Calculated properties

r2SCAN+rVV10 with HSE06 band edges predicts that Sb vacancy in Tl3SbS3 in R3m (remark: further charges may be stable) has a transition level ε(-1/-3) measured down from the CBM of 0.72 eV.
r2SCAN shifted to the HSE06 gap predicts that monoclinic sodium hexasulfide in P2<sub>1</sub>/c, #14 has a direct optical absorption coefficient α at λ = 589 nm of 24 per μm.
r2SCAN with HSE06 band edges gives W vacancy in Ag2W2O7 in P-1 (site 2i at 0.23 0.25 0.72) an unpaired-electron count n<sub>unp</sub> at a net charge of -4 of 2.
r²SCAN gives orthorhombic CaPtZn in Cmcm, #63 an EFG V<sub>zz</sub> (Pt) of 16.8 ×10²¹ V/m² and a Pt quadrupolar asymmetry parameter η<sub>Q</sub> of 0.39.
r²SCAN predicts that monoclinic Ca<sub>2</sub>NiPtO<sub>6</sub> in C2/m, #12 has a θ<sub>CW</sub> of -108 K.
r2SCAN + SOC gives tetragonal Fe<sub>2</sub>GaSi in P4/mmm, #123 a magnetocrystalline anisotropy coefficient of -0.021 MJ/m³ and a MCA energy of -0.0029 meV per magnetic atom.
r2SCAN+rVV10 gives orthorhombic Au<sub>2</sub>SnS<sub>3</sub> in Cmc2<sub>1</sub>, #36 an EFG V<sub>zz</sub> (Au) of -47.9 ×10²¹ V/m², an Au quadrupolar asymmetry parameter η<sub>Q</sub> of 0.29, a modulus of the gold nuclear quadrupole coupling e²Qq/h of 633 MHz and a frequency of the uppermost Au NQR line of 321 MHz.
HSE06 gives a ruthenium-for-boron substitution in h-boron nitride (remark: further charges may be stable) a transition level ε(-1/-2) measured down from the CBM of 0.37 eV.